DFT-PBEsol run on ε-Ti2N finished: density of states within about 0.4 eV of the Fermi level = 0.503 states/eV per atom
rSCAN run on Cd1 Cl2 [Pnnm], (001)-oriented surface, 7.8 Å thin film finished: ionization energy = 8.14 eV
PBE+D3(BJ) run on Hf2 S8 Sn1 Ti1 [Cm], 2D sheet, 2-layer-thick film finished: electron effective mass = 0.35 electron masses
r2SCAN+SOC run on Be2 Cd1 Hg1 S4 [P3m1], (11-20)-oriented surface, 3.7 Å thin film (remark: doubtful: it includes the strain energy of another functional's geometry) finished: surface energy = 0.15 J/m²
PET-MAD-S 1.6+D3(BJ) (machine-learned potential) run on Al3 As2 Sb1 [I-4m2] finished: volume = 24.6 Å³ per atom
SCAN run on Al6 C3 N2 [R-3m] finished: theoretical gap between filled and empty levels = 0.000 eV
PET-MAD-S 1.6+D3(BJ) (machine-learned potential) run on Al3 Ga1 Sb4 [R3m], (11-20)-oriented surface, 8.8 Å thin film finished: surface energy = 0.76 J/m²
r2SCAN+D3(BJ) run on O4 Pb1 Si1 [Pmn2_1] (remark: doubtful: it includes the strain energy of another functional's geometry) finished: formation energy = -1.73 eV per atom
LAK run on Al2 Nb1 O8 Ta1 [Cm] (remark: doubtful: it includes the strain energy of another functional's geometry) finished: formation energy = -2.93 eV per atom
DFT-PBEsol run on GaP, (110) film, about 10 Å thick, with As for the outermost P finished: ionization energy = 5.02 eV
hybrid DFT (HSE06) run on Li1 P5 [Pna2_1], Si on the P site (site 5 of 5), 1 in every 20 substituted (remark: doubtful) finished: theoretical widest gap near the Fermi level = 0.992 eV, theoretical gap between filled and empty levels = 0.992 eV
DFT-PBEsol run on pyrite-type ZnSe2 [Pa-3], I on the Se site, 1 in every 16 substituted finished: net spin moment of the cell = 1 μB, largest spin moment on one atom = 0.242 μB
hybrid DFT (HSE06) run on Cd2AsI [P3m1], sheet, 2 layers finished: theoretical band gap = 0.59 eV
DFT-PBEsol run on Cd5 Hg1 S6 [Pm], neutral S vacancy (site 3 of 6), periodic cell with 24 atoms finished: mean outward shift of the defect site's first shell of neighbours = -0.247 Å, largest shift of a host atom = 0.718 Å
SevenNet-0 (machine-learned potential) run on Mo1 S4 Ta1 [P-6m2], I on the S site (next to 3 Ta), 1 in every 16 substituted (remark: doubtful: it includes the strain energy of another functional's geometry) finished: substitution energy = 0.77 eV
vdW-DF-cx run on ScGe2SbSe5 [P3m1], sheet, 1 layer (remark: doubtful) finished: ionization energy = 4.94 eV
DFT-PBE run on As1 Mn1 W1 [P4/nmm] finished: volume = 14.2 Å³ per atom
DFT-PBE run on B1 Fe1 [Cmcm], (001)-oriented surface, 10.3 Å thin film finished: density of states within about 0.2 eV of the Fermi level = 0.774 states/eV per atom, spin polarisation near the Fermi level = -52.30 %, largest spin moment on one atom = 1.785 μB
DFT-PBE run on Ge1 N8 Si4 Sn1 [Pm], neutral N vacancy (site 1 of 8), 28-atom cell, μ_i = μ_i(pure element) (remark: doubtful: it includes the strain energy of another functional's geometry) finished: formation energy = 1.97 eV
PET-OMat-S (machine-learned potential) run on Ge4 Hf3 Si4 Zr1 [C222] finished: volume = 17.2 Å³ per atom
DFT (LDA) run on Mo3 N4 W1 [P-3m1] finished: density of states within about 0.4 eV of the Fermi level = 0.417 states/eV per atom
DFT-PBEsol run on Ti3Sb [Pm-3n], neutral Sb vacancy, 32-atom cell, Ti-rich finished: formation energy = 3.05 eV
DFT-PBEsol run on La1 Li1 P2 Sn1 [Pmmm], neutral Sn vacancy, 30-atom cell, μ_i = μ_i(pure element) finished: formation energy = 0.11 eV
DFT-PBEsol run on C1 Hf2 N1 [R-3m], Ti on the Hf site, 12.5% Ti substitution finished: density of states within about 0.4 eV of the Fermi level = 0.245 states/eV per atom
PET-MAD-S 1.6 (machine-learned potential) run on Cu1 Ge1 Li2 [F-43m], (110)-oriented surface, 4.2 Å thin film finished: surface energy = 0.79 J/m²
DFT-PBEsol run on InGaAlN3 [Cm], (010) surface, 8.1 Å film finished: surface energy = 1.83 J/m²
rev-vdW-DF2 run on Ga1 In3 S2 Se2 [R3m], neutral Ga vacancy, (0001) biaxial strain ε = +2.4% (indexed on the ordered crystal's axes), 32 atoms per cell finished: theoretical gap between filled and empty levels = 0.000 eV
DFT-PBE run on As2 Ba1 Ga2 [P2_1/c], (010)-oriented surface, 10.1 Å thin film finished: surface energy = 0.74 J/m²
DFT (r2SCAN) run on MnS2 [Pa-3], (001) surface, 5.4 Å film (remark: doubtful) finished: density of states within about 0.2 eV of the Fermi level = 0.123 states/eV per atom, spin polarisation near the Fermi level = -71.80 %
DFT (LDA) run on 2H-PbI2 [P-3m1], sheet, 1 layer finished: theoretical smallest direct gap = 2.788 eV; vs lab value: bulk PbI2 (P-3m1): band gap = 2.34 eV (298 K)
DFT (r2SCAN) run on Mg3 S2 Te1 [P3m1], Al on the Mg site (next to 1 S and 3 Te), 1 in every 12 substituted finished: lattice constant a = 4.161 Å, lattice constant c = 10.35 Å, mean distance from the doped site to its 4 nearest neighbours = 2.563 Å, change in volume per atom = -0.655 %
HSE06@PBE run on alpha-CsReO4 [I41/amd], (001) surface, 7.3 Å film finished: electron affinity = 2.44 eV